{"formula": "rhombohedral ScBN2", "sg": "R3m", "case": "on the lattice of GaBN2", "xc": "DFT-PBEsol", "theoretical direct gap Eg,dir [eV]": 2.725}
{"formula": "orthorhombic Cd3SeTe2", "sg": "Imm2", "case": "on the lattice of Hg3SeTe2", "xc": "DFT-PBE", "theoretical direct gap Eg,dir [eV]": 0.390}
{"formula": "Li6SiMoO8", "sg": "Pm", "case": "+1.5% biaxial strain in the (001) plane", "xc": "DFT-PBE", "theoretical direct gap Eg,dir [eV]": 2.727}
{"formula": "tetragonal sodium aluminum telluride (NaAlTe2)", "sg": "I4/mcm", "case": "-1.5% biaxial strain in the (001) plane, other dimensions held", "xc": "HSE06@PBE", "theoretical direct gap Eg,dir [eV]": 1.900}
{"formula": "PbTiO3", "sg": "I4/mcm", "case": "at 4 GPa", "xc": "GLLB-SC", "theoretical direct gap Eg,dir [eV]": 2.968}
{"formula": "Pb2ZrTiO6", "sg": "P4mm", "case": "-1.2% biaxial strain in the (110) plane", "xc": "DFT-PBE", "theoretical direct gap Eg,dir [eV]": 2.761}
{"formula": "Sc5InN6", "sg": "C2/m", "xc": "DFT-HSE06", "theoretical direct gap Eg,dir [eV]": 2.335}
{"formula": "trigonal GeSi2", "sg": "P3m1", "xc": "PBE0", "theoretical direct gap Eg,dir [eV]": 2.471}